| formula | symmetry | functional | rigidity modulus [GPa] | modulus of elasticity in tension [GPa] |
|---|---|---|---|---|
| Ru2YSiC | Cmcm | r2SCAN+rVV10 | 86 | 225 |